Calculated properties

Formula	Symmetry	Case	Method	Work function φ [eV]
Rb<sub>2</sub>Pd<sub>3</sub>Se<sub>4</sub>	Fddd	(010) face, 5.5 Å thick film	PBEsol	3.6